Relaxed structures from a DFT study of a Ga vacancy near the interface of SiO2 on the polar faces of GaN

They can include metastable forms and reference structures, such as a clean host or a free molecule. Learned potentials proposed many of the starting structures, and made any amorphous part.

A periodic cell (Ga78H6N75O73Si33, charge +4, net moment 1 μB), relaxed in r2SCAN:
265
Lattice="11.4786 0 0 -0.4415 11.4701 0 0.483 -0.349 25.1699" pbc="T T T"
N 2.292 8.853 0.429
N 8.421 7.188 0.48
N 4.569 11.093 0.61
N 9.315 4.148 0.692
N 6.221 4.865 0.729
N 3.217 5.708 0.688
N 5.379 7.998 0.682
N 1.001 3.43 0.807
N 0.097 6.477 0.834
N 10.692 9.577 0.813
N 7.697 10.335 0.845
N 1.866 0.435 0.857
N 10.284 1.182 0.899
N 7.158 1.905 0.899
N 4.089 2.706 0.96
Ga 10.175 7.771 1.132
Ga 11.076 4.651 1.216
Ga 7.975 5.423 1.232
Ga 1.929 7.071 1.151
Ga 4.053 9.34 1.206
Ga 3.699 0.867 1.319
Ga 4.986 6.188 1.343
Ga 7.161 8.538 1.294
Ga 1.015 10.073 1.306
Ga 6.727 0.091 1.364
Ga 8.932 2.398 1.417
Ga 2.746 3.975 1.394
Ga 0.538 1.673 1.475
Ga 5.854 3.175 1.508
Ga 9.419 10.889 1.474
N 8.032 5.489 3.248
Ga 0.089 6.497 3.246
N 1.905 7.024 3.215
N 10.197 7.796 3.21
N 6.713 0.099 3.346
N 3.654 0.875 3.33
N 2.74 3.958 3.346
N 11.113 4.671 3.275
N 4.962 6.242 3.303
N 7.152 8.524 3.276
N 4.03 9.285 3.27
N 1.004 10.033 3.313
N 0.56 1.657 3.415
N 8.915 2.421 3.387
N 5.839 3.183 3.437
N 9.387 10.836 3.417
Ga 1.897 0.361 3.934
Ga 0.985 3.454 3.944
Ga 9.336 4.226 3.906
Ga 3.192 5.745 3.895
Ga 8.468 7.251 3.894
Ga 5.38 8.032 3.906
Ga 2.294 8.752 3.938
Ga 10.71 9.54 3.913
Ga 7.599 10.305 3.948
Ga 10.26 1.163 3.993
Ga 7.149 1.88 3.986
Ga 4.06 2.66 3.98
Ga 6.287 4.984 3.96
Ga 4.507 11.059 3.95
N 3.366 5.604 5.83
N 1.891 0.355 5.91
N 7.126 1.894 5.937
N 1 3.44 5.901
N 9.336 4.243 5.885
N 6.299 4.994 5.928
N 8.474 7.271 5.887
N 5.381 8.037 5.906
N 10.724 9.582 5.892
N 7.602 10.316 5.926
N 4.493 11.045 5.934
N 10.27 1.181 5.96
N 4.054 2.672 5.954
N 2.256 8.674 6.082
Ga 8.868 2.41 6.532
Ga 9.349 10.878 6.549
Ga 6.709 0.114 6.578
Ga 3.643 0.877 6.573
Ga 0.589 1.622 6.57
Ga 5.833 3.208 6.556
Ga 2.735 3.956 6.578
Ga 11.039 4.351 6.628
Ga 8.031 5.505 6.603
Ga 5.003 6.272 6.595
Ga 7.114 8.566 6.586
Ga 4.128 9.297 6.65
N 1.622 7.592 6.685
Ga 9.98 8.06 6.66
Ga 0.924 10.158 6.65
N 1.7 7.434 7.945
N 6.757 0.145 8.534
N 3.634 0.895 8.522
N 0.601 1.694 8.52
N 8.914 2.463 8.454
N 5.838 3.234 8.507
N 2.705 4.016 8.514
N 11.141 4.71 8.454
N 10.223 7.831 8.5
N 7.178 8.561 8.545
N 9.422 10.82 8.494
N 8.036 5.519 8.554
N 4.996 6.288 8.555
N 4.156 9.336 8.585
N 0.98 10.155 8.584
Ga 0.109 6.527 8.9
Ga 10.26 1.184 9.041
Ga 4.073 2.686 9.103
Ga 7.16 1.947 9.16
Ga 9.338 4.213 9.162
Ga 2.367 8.94 9.155
Ga 7.663 10.353 9.202
Ga 4.557 11.158 9.191
Ga 1.903 0.454 9.298
Ga 0.984 3.449 9.259
Ga 6.305 4.962 9.276
Ga 3.446 5.548 9.33
Ga 8.464 7.287 9.25
Ga 5.461 8.044 9.287
Ga 10.728 9.591 9.283
N 0.269 6.542 10.75
N 10.237 1.193 10.904
N 3.989 2.778 10.974
N 7.13 1.967 11.096
N 9.374 4.217 11.067
N 2.38 8.809 11.06
N 7.746 10.374 11.133
N 0.905 3.44 11.237
N 3.245 5.767 11.152
N 8.518 7.282 11.183
N 4.534 11.164 11.151
N 1.937 0.436 11.312
N 6.231 4.963 11.263
N 5.486 8.066 11.274
N 10.793 9.498 11.272
Ga 11.124 4.869 11.592
Ga 4.131 9.361 11.572
Ga 8.928 2.426 11.696
Ga 10.372 7.598 11.672
Ga 9.529 10.927 11.733
Ga 6.813 0.174 11.754
Ga 3.768 1.068 11.829
Ga 0.417 1.567 11.786
Ga 5.732 3.125 11.785
Ga 8.034 5.461 11.794
Ga 1.894 7.027 11.767
Ga 2.716 3.981 11.869
Ga 7.287 8.634 11.94
Ga 1.101 10.06 11.944
Ga 4.962 6.282 12.034
O 10.655 6.108 12.985
O 10.995 0.366 13.191
O 4.901 2.038 13.218
H 1.644 6.939 13.263
O 8.933 1.975 13.437
H 2.744 3.957 13.383
O 6.212 11.254 13.467
O 8.243 5.306 13.556
O 1.559 9.792 13.643
O 7.445 8.915 13.717
O 4.866 6.332 13.824
Si 9.668 5.602 14.234
Si 9.84 0.946 14.287
Si 7.106 10.336 14.45
O 8.544 11.106 14.72
Si 5.009 2.437 14.845
O 6.112 3.645 14.831
O 3.225 8.08 14.81
O 10.262 4.254 14.854
Si 2.453 9.499 14.953
O 3.606 10.65 14.968
Si 3.97 6.678 15.143
O 3.559 2.934 15.333
O 2.849 5.497 15.316
O 9.694 6.838 15.26
O 10.609 1.705 15.47
O 5.494 1.205 15.747
O 1.043 3.493 15.67
O 6.144 10.241 15.753
Si 10.951 3.235 15.921
Si 2.539 4.035 15.954
O 7.42 5.874 15.984
Si 4.78 11.091 16.013
Si 6.823 4.349 16.131
O 1.589 9.525 16.294
Si 8.572 6.966 16.422
O 4.809 6.831 16.544
O 8.251 8.547 16.618
O 7.952 3.329 16.661
O 10.561 9.882 16.847
O 5.651 4.479 17.245
O 10.385 3.42 17.433
O 2.664 4.125 17.532
Si 0.545 9.579 17.51
Si 9.08 9.66 17.481
O 4.246 10.828 17.507
O 8.171 10.986 17.659
O 9.16 6.485 17.847
Si 5.307 5.957 17.85
Si 8.857 3.23 18.018
O 0.551 8.152 18.296
O 0.978 10.773 18.534
O 6.645 6.451 18.659
O 8.627 1.837 18.78
Si 2.793 4.881 18.938
O 4.108 5.834 18.918
Si 4.929 -0.165 19.041
Si 8.065 0.335 18.966
Si 8.173 5.984 19.039
O 9.418 9.193 19.003
O 6.474 0.283 19.123
O 8.382 4.377 19.067
O 1.501 5.807 19.231
O 4.048 1.168 19.33
Si 1.022 7.305 19.596
Si 1.238 -0.128 20.049
O 2.961 3.676 19.979
O 4.088 10.047 20.017
O 1.655 1.425 20.244
Si 3.138 2.111 20.291
O 2.285 8.075 20.25
Si 9.469 10.109 20.348
O 8.203 11.105 20.32
O 8.63 6.627 20.443
O 10.75 11.08 20.493
O 11.272 7.145 20.673
Si 2.905 9.403 20.926
O 1.75 10.525 21.073
Si 9.794 7.378 21.273
O 9.489 8.958 21.48
O 3.898 2.192 21.724
O 5.348 0.04 22.305
O 3.239 8.94 22.476
Si 4.804 1.458 22.804
O 9.675 6.744 22.812
O 5.715 8.947 23.407
O 4.911 4.461 23.452
O 6.008 2.209 23.618
O 9.744 2.199 23.602
O 8.34 4.412 23.615
O 11.058 4.557 23.641
O 2.3 5.016 23.572
O 6.945 6.539 23.638
O 1.093 7.634 23.565
Si 2.271 8.704 23.75
Ga 5.592 10.689 23.732
O 7.774 -0.251 23.825
O 1.108 1.19 23.757
O 4.244 6.898 23.796
O 8.288 8.614 23.826
O 9.905 10.621 23.846
Ga 6.581 3.976 23.918
Ga 0.744 5.888 23.852
Si 8.504 7.028 23.885
O 1.573 10.171 23.888
O 3.701 0.961 23.974
Si 9.744 3.732 24.027
Si 3.769 5.358 24.043
Ga 10.836 0.87 24.061
Si 5.711 7.541 24.061
Si 2.29 0.248 24.247
Si 8.426 10.148 24.227
H 7.604 1.523 25.041
H 1.513 2.987 24.954
H 11.132 9.394 24.969
H 4.682 2.375 25.114

A periodic cell (Ga78H6N75O73Si33, charge +2, net moment 1 μB), relaxed in r2SCAN:
265
Lattice="11.4786 0 0 -0.4415 11.4701 0 0.483 -0.349 25.1699" pbc="T T T"
N 2.305 8.836 0.439
N 8.442 7.181 0.488
N 4.581 11.08 0.623
N 9.342 4.143 0.691
N 6.239 4.854 0.73
N 3.232 5.696 0.692
N 5.394 7.992 0.693
N 1.015 3.421 0.819
N 0.118 6.461 0.795
N 10.713 9.563 0.829
N 1.883 0.419 0.865
N 10.301 1.171 0.907
N 7.177 1.893 0.904
N 7.711 10.329 0.851
N 4.104 2.691 0.961
Ga 7.994 5.412 1.248
Ga 1.944 7.053 1.198
Ga 10.207 7.749 1.159
Ga 4.062 9.325 1.243
Ga 11.098 4.651 1.255
Ga 7.178 8.529 1.316
Ga 1.039 10.054 1.343
Ga 6.74 0.083 1.389
Ga 3.713 0.856 1.353
Ga 8.951 2.394 1.432
Ga 2.764 3.966 1.418
Ga 4.999 6.176 1.365
Ga 0.557 1.662 1.493
Ga 5.867 3.165 1.519
Ga 9.437 10.876 1.489
N 8.057 5.479 3.247
N 1.929 7.002 3.225
N 10.229 7.778 3.222
N 3.671 0.858 3.34
N 2.756 3.941 3.344
N 11.133 4.666 3.286
N 4.988 6.233 3.297
Ga 0.126 6.487 3.343
N 7.18 8.514 3.282
N 4.039 9.266 3.285
N 1.032 10.01 3.335
N 6.726 0.086 3.357
N 0.577 1.64 3.421
N 8.934 2.413 3.393
N 5.857 3.171 3.436
N 9.405 10.825 3.422
Ga 9.354 4.218 3.931
Ga 8.493 7.239 3.915
Ga 5.401 8.014 3.925
Ga 10.733 9.534 3.938
Ga 1.915 0.344 3.964
Ga 10.278 1.154 4.014
Ga 7.164 1.871 4.002
Ga 4.073 2.653 4.004
Ga 1.012 3.44 3.963
Ga 6.304 4.977 3.977
Ga 3.234 5.715 4.002
Ga 2.311 8.711 4.016
Ga 7.618 10.294 3.968
Ga 4.518 11.038 3.979
N 1.9 0.339 5.925
N 7.146 1.882 5.941
N 1.018 3.427 5.901
N 9.374 4.24 5.896
N 6.353 4.983 5.921
N 3.326 5.662 5.861
N 8.531 7.264 5.895
N 5.424 8.026 5.898
N 10.736 9.587 5.9
N 7.623 10.311 5.933
N 4.498 11.01 5.948
N 10.285 1.175 5.969
N 4.073 2.639 5.955
N 2.244 8.648 6.15
Ga 8.887 2.411 6.537
Ga 5.84 3.212 6.544
Ga 2.779 4.02 6.534
Ga 4.966 6.234 6.539
Ga 6.714 0.099 6.579
Ga 3.656 0.867 6.578
Ga 0.614 1.62 6.575
Ga 11.083 4.37 6.641
Ga 8.054 5.501 6.611
Ga 7.146 8.548 6.585
Ga 4.112 9.234 6.647
Ga 9.371 10.867 6.561
Ga 10.074 8.024 6.665
Ga 0.972 10.102 6.653
N 1.589 7.501 6.769
N 1.856 7.266 8.155
N 6.761 0.154 8.533
N 3.636 0.919 8.526
N 0.602 1.704 8.524
N 8.919 2.477 8.459
N 5.841 3.244 8.493
N 2.704 4.041 8.479
N 11.144 4.743 8.466
N 5.007 6.304 8.51
N 10.236 7.843 8.518
N 7.195 8.574 8.542
N 9.426 10.834 8.505
N 8.033 5.528 8.56
N 4.145 9.344 8.591
N 0.986 10.158 8.599
Ga 0.164 6.572 8.926
Ga 10.265 1.199 9.038
Ga 7.154 1.965 9.143
Ga 4.05 2.752 9.065
Ga 3.236 5.806 9.064
Ga 1.004 3.476 9.224
Ga 9.344 4.237 9.158
Ga 6.252 4.994 9.24
Ga 8.476 7.294 9.241
Ga 5.462 8.041 9.239
Ga 2.345 8.904 9.161
Ga 7.664 10.362 9.194
Ga 4.549 11.167 9.166
Ga 1.907 0.454 9.281
Ga 10.738 9.601 9.28
N 0.239 6.557 10.787
N 10.233 1.211 10.906
N 3.984 2.793 10.944
N 3.211 5.832 10.992
N 7.125 1.984 11.085
N 9.363 4.233 11.072
N 2.368 8.838 11.085
N 7.739 10.391 11.133
N 4.531 11.183 11.137
N 0.905 3.462 11.217
N 6.212 4.98 11.241
N 8.509 7.295 11.187
N 5.486 8.081 11.24
N 1.929 0.449 11.313
N 10.785 9.514 11.279
Ga 4.131 9.373 11.518
Ga 11.117 4.882 11.586
Ga 6.8 0.19 11.731
Ga 8.918 2.442 11.686
Ga 5.717 3.147 11.739
Ga 10.359 7.612 11.674
Ga 9.527 10.941 11.72
Ga 3.754 1.091 11.783
Ga 0.424 1.598 11.754
Ga 2.732 4.062 11.759
Ga 8.008 5.474 11.777
Ga 1.897 7.033 11.751
Ga 4.901 6.294 11.933
Ga 7.27 8.644 11.919
Ga 1.095 10.074 11.947
O 10.644 6.101 13.011
O 10.978 0.378 13.194
O 4.883 2.056 13.198
H 2.798 4.105 13.28
H 1.673 6.93 13.252
O 8.928 2.003 13.438
O 6.652 -0.154 13.461
O 8.211 5.324 13.55
O 4.788 6.353 13.749
O 7.41 8.948 13.704
O 1.478 9.798 13.674
Si 9.634 5.612 14.227
Si 9.827 0.959 14.274
Si 7.085 10.371 14.428
O 8.524 11.128 14.733
Si 4.972 2.45 14.811
O 6.079 3.655 14.835
O 3.191 8.095 14.832
O 10.195 4.272 14.901
Si 2.413 9.51 14.947
O 3.57 10.661 14.955
Si 3.939 6.683 15.094
O 3.518 2.948 15.298
O 2.814 5.513 15.316
O 9.658 6.854 15.257
O 10.582 1.712 15.477
O 5.44 1.225 15.74
O 1 3.515 15.669
O 6.12 10.269 15.735
Si 10.911 3.242 15.926
Si 2.504 4.045 15.93
O 7.399 5.865 15.996
Si 4.748 11.105 15.989
Si 6.798 4.34 16.13
O 1.579 9.545 16.314
Si 8.545 6.967 16.421
O 4.803 6.812 16.496
O 8.219 8.546 16.635
O 7.921 3.315 16.667
O 10.54 9.877 16.846
O 5.634 4.47 17.255
O 10.356 3.411 17.451
O 2.641 4.115 17.513
Si 0.525 9.58 17.513
Si 9.059 9.663 17.48
O 4.23 10.826 17.491
O 8.155 10.991 17.664
Si 5.283 5.961 17.819
O 9.136 6.485 17.847
Si 8.825 3.228 18.023
O 0.535 8.148 18.292
O 0.946 10.772 18.546
O 6.615 6.461 18.644
O 8.59 1.839 18.796
Si 2.775 4.873 18.917
O 4.077 5.845 18.883
Si 4.905 -0.179 19.027
Si 8.042 0.331 18.972
Si 8.14 5.99 19.033
O 9.406 9.204 19.004
O 6.452 0.263 19.127
O 8.344 4.381 19.065
O 1.481 5.796 19.224
O 4.029 1.159 19.311
Si 1.001 7.296 19.592
O 2.962 3.668 19.96
O 4.059 10.036 20.004
Si 1.224 -0.132 20.063
O 2.262 8.065 20.249
O 1.653 1.419 20.256
Si 3.139 2.104 20.288
O 8.187 11.104 20.324
O 8.598 6.635 20.435
Si 9.456 10.111 20.354
O 10.733 11.088 20.506
O 11.241 7.134 20.652
Si 2.89 9.388 20.933
O 1.733 10.509 21.076
Si 9.771 7.37 21.274
O 9.478 8.953 21.476
O 3.921 2.177 21.705
O 5.352 0.018 22.321
O 3.244 8.921 22.469
Si 4.816 1.444 22.805
O 9.657 6.736 22.801
O 5.722 8.938 23.41
O 4.929 4.46 23.454
O 6.022 2.203 23.599
O 9.775 2.196 23.598
O 8.353 4.391 23.613
O 11.06 4.568 23.606
O 2.321 5.003 23.565
O 1.117 7.617 23.55
O 6.956 6.537 23.651
O 7.78 -0.264 23.823
O 1.122 1.165 23.757
O 4.256 6.891 23.803
O 8.303 8.612 23.828
Si 2.291 8.682 23.766
O 9.911 10.617 23.844
Ga 5.594 10.677 23.766
Ga 6.595 3.968 23.94
Ga 0.77 5.872 23.904
Si 8.512 7.026 23.903
O 1.605 10.159 23.887
O 3.704 0.965 23.966
Si 9.767 3.73 24.03
Ga 10.851 0.862 24.086
Si 3.784 5.349 24.058
Si 5.72 7.537 24.082
Si 8.436 10.144 24.241
Si 2.306 0.233 24.263
H 7.627 1.507 25.046
H 1.521 2.983 24.966
H 11.16 9.374 24.985
H 4.686 2.354 25.116

A periodic cell (Ga78H6N75O73Si33, charge +2, net moment 1 μB), relaxed in r2SCAN:
265
Lattice="11.4786 0 0 -0.4415 11.4701 0 0.483 -0.349 25.1699" pbc="T T T"
N 2.287 8.907 0.42
N 8.416 7.234 0.488
N 4.565 11.162 0.605
N 9.322 4.209 0.716
N 3.197 5.768 0.729
N 5.375 8.03 0.703
N 1.863 0.501 0.841
N 6.203 4.926 0.768
N 0.093 6.531 0.805
N 10.682 9.623 0.791
N 7.689 10.382 0.834
N 10.281 1.232 0.902
N 7.157 1.964 0.901
N 1.001 3.5 0.861
N 4.066 2.777 0.997
Ga 1.913 7.139 1.205
Ga 10.176 7.816 1.151
Ga 4.058 9.399 1.215
Ga 3.689 0.926 1.345
Ga 11.076 4.724 1.279
Ga 7.965 5.473 1.264
Ga 7.156 8.584 1.311
Ga 1.005 10.135 1.3
Ga 6.729 0.148 1.373
Ga 8.933 2.453 1.438
Ga 4.952 6.237 1.413
Ga 0.536 1.727 1.49
Ga 5.844 3.224 1.533
Ga 2.737 4.057 1.49
Ga 9.416 10.933 1.475
N 1.888 7.117 3.232
N 10.183 7.838 3.203
N 4.069 9.355 3.206
N 6.729 0.155 3.339
N 3.648 0.932 3.334
N 11.11 4.746 3.318
N 8.008 5.528 3.273
N 7.153 8.562 3.276
N 0.983 10.107 3.255
N 0.554 1.714 3.416
N 8.921 2.474 3.398
N 2.733 4.055 3.442
N 4.896 6.281 3.386
Ga 0.093 6.574 3.351
N 9.384 10.879 3.408
N 5.835 3.225 3.453
Ga 9.329 4.275 3.947
Ga 8.459 7.29 3.915
Ga 5.37 8.087 3.922
Ga 10.721 9.586 3.909
Ga 1.887 0.403 3.958
Ga 10.261 1.2 4.007
Ga 7.155 1.927 4.007
Ga 4.054 2.711 4.014
Ga 0.972 3.495 3.993
Ga 6.255 5.028 4.004
Ga 2.325 8.887 3.979
Ga 7.602 10.345 3.957
Ga 4.518 11.112 3.954
Ga 3.109 5.86 4.057
N 2.377 8.954 5.849
N 1.874 0.399 5.911
N 7.15 1.94 5.948
N 0.985 3.445 5.929
N 9.349 4.277 5.916
N 8.484 7.273 5.893
N 5.404 8.055 5.896
N 10.736 9.57 5.87
N 7.623 10.331 5.923
N 4.562 11.127 5.915
N 10.267 1.185 5.964
N 4.053 2.715 5.967
N 6.238 5.032 5.958
N 3.038 5.861 6.151
Ga 4.072 9.33 6.533
Ga 1.048 10.051 6.544
Ga 9.385 10.863 6.543
Ga 6.74 0.142 6.577
Ga 3.641 0.88 6.551
Ga 0.586 1.619 6.583
Ga 8.893 2.432 6.552
Ga 5.83 3.225 6.582
Ga 2.718 3.94 6.628
Ga 8.003 5.515 6.622
Ga 4.943 6.327 6.649
Ga 10.02 8.04 6.65
Ga 7.123 8.577 6.579
Ga 11.073 4.426 6.662
N 1.885 6.483 6.777
N 1.986 6.819 8.171
N 6.77 0.106 8.532
N 3.647 0.852 8.503
N 0.604 1.621 8.531
N 8.919 2.42 8.472
N 5.845 3.195 8.523
N 2.718 3.924 8.543
N 11.133 4.643 8.51
N 10.277 7.757 8.482
N 7.211 8.525 8.536
N 4.157 9.274 8.514
N 1.019 10.035 8.523
N 9.442 10.771 8.488
N 8.034 5.475 8.569
N 5.014 6.241 8.583
Ga 0.185 6.459 8.931
Ga 10.267 1.135 9.04
Ga 2.369 8.734 9
Ga 4.066 2.653 9.103
Ga 4.549 11.087 9.133
Ga 1.92 0.344 9.235
Ga 7.159 1.908 9.16
Ga 9.34 4.174 9.177
Ga 3.272 5.663 9.201
Ga 8.493 7.24 9.236
Ga 5.471 8.004 9.236
Ga 10.772 9.529 9.233
Ga 7.679 10.313 9.186
Ga 0.996 3.378 9.263
Ga 6.272 4.937 9.283
N 0.248 6.476 10.791
N 10.235 1.138 10.907
N 3.996 2.708 10.977
N 2.37 8.714 10.96
N 7.131 1.911 11.098
N 9.363 4.163 11.09
N 3.233 5.713 11.101
N 7.75 10.322 11.123
N 4.535 11.098 11.116
N 0.906 3.375 11.248
N 8.519 7.231 11.181
N 5.489 8.015 11.238
N 10.799 9.441 11.242
N 1.937 0.36 11.269
N 6.226 4.909 11.276
Ga 4.106 9.286 11.465
Ga 11.12 4.805 11.602
Ga 6.802 0.111 11.723
Ga 8.925 2.368 11.695
Ga 10.371 7.543 11.663
Ga 9.54 10.863 11.707
Ga 3.76 0.995 11.777
Ga 0.433 1.503 11.754
Ga 5.729 3.069 11.774
Ga 2.733 3.947 11.828
Ga 8.023 5.411 11.798
Ga 1.903 6.96 11.751
Ga 7.275 8.582 11.914
Ga 1.126 9.973 11.858
Ga 4.926 6.228 11.977
O 10.656 6.045 13.014
O 10.989 0.297 13.192
O 4.908 1.992 13.224
H 2.756 3.921 13.347
H 1.672 6.939 13.255
O 8.951 1.945 13.448
O 6.229 11.253 13.457
O 8.226 5.282 13.571
O 1.621 9.742 13.567
O 7.436 8.891 13.697
O 4.835 6.338 13.786
Si 9.655 5.563 14.24
Si 9.847 0.894 14.277
Si 7.101 10.31 14.427
O 8.536 11.071 14.744
Si 5.005 2.395 14.833
O 6.1 3.615 14.852
O 10.223 4.22 14.901
O 3.202 8.05 14.886
Si 2.445 9.477 14.922
O 3.594 10.629 14.972
Si 3.964 6.643 15.122
O 3.555 2.885 15.341
O 2.848 5.456 15.3
O 9.68 6.806 15.268
O 10.614 1.655 15.471
O 1.031 3.457 15.665
O 6.135 10.203 15.732
O 5.495 1.175 15.757
Si 10.941 3.185 15.922
Si 2.533 3.996 15.931
O 7.41 5.834 16.009
Si 4.779 11.059 16.001
Si 6.817 4.306 16.145
O 1.524 9.553 16.233
Si 8.559 6.936 16.423
O 4.818 6.767 16.526
O 8.226 8.515 16.619
O 7.951 3.291 16.676
O 10.518 9.886 16.848
O 5.658 4.428 17.277
O 10.39 3.361 17.447
O 2.654 4.103 17.512
Si 0.519 9.596 17.477
Si 9.039 9.644 17.474
O 4.255 10.795 17.504
O 8.121 10.963 17.666
Si 5.303 5.917 17.846
O 9.153 6.469 17.852
Si 8.86 3.199 18.027
O 0.547 8.176 18.281
O 0.964 10.796 18.493
O 6.635 6.418 18.669
O 8.617 1.813 18.801
Si 2.768 4.869 18.91
O 4.094 5.809 18.907
Si 4.904 -0.17 19.031
Si 8.035 0.318 18.977
Si 8.169 5.964 19.043
O 9.38 9.174 18.995
O 6.445 0.291 19.142
O 8.394 4.356 19.072
O 1.479 5.809 19.179
O 4.016 1.165 19.291
Si 1.013 7.306 19.571
Si 1.218 -0.137 20.02
O 2.909 3.668 19.96
O 4.059 10.055 20.02
O 2.291 8.048 20.226
O 1.654 1.405 20.26
Si 3.131 2.108 20.277
Si 9.45 10.099 20.332
O 8.17 11.078 20.325
O 8.626 6.617 20.443
O 10.717 11.093 20.431
O 11.261 7.142 20.646
Si 2.882 9.384 20.919
O 1.693 10.471 21.034
Si 9.791 7.373 21.273
O 9.503 8.958 21.467
O 3.942 2.219 21.675
O 5.315 0.064 22.341
O 3.227 8.934 22.46
Si 4.816 1.511 22.807
O 9.658 6.766 22.812
O 5.698 8.987 23.448
O 4.879 4.467 23.517
O 6.041 2.257 23.587
O 9.742 2.261 23.619
O 11.046 4.619 23.63
O 2.288 5.066 23.598
O 6.94 6.584 23.643
O 1.079 7.693 23.557
O 1.095 1.24 23.744
O 8.332 4.461 23.655
O 7.767 -0.215 23.804
O 4.249 6.92 23.809
Si 2.268 8.748 23.759
O 8.301 8.656 23.811
Ga 5.579 10.734 23.774
O 9.892 10.679 23.825
Ga 0.738 5.945 23.917
Si 8.499 7.067 23.899
O 1.625 10.246 23.856
O 3.683 1.086 23.967
Ga 6.571 4.026 23.963
Ga 10.828 0.924 24.08
Si 9.748 3.792 24.056
Si 3.752 5.396 24.094
Si 5.705 7.574 24.093
Si 2.294 0.324 24.246
Si 8.42 10.191 24.222
H 11.108 9.425 24.947
H 7.606 1.589 25.043
H 1.536 3.09 25.007
H 4.603 2.468 25.149
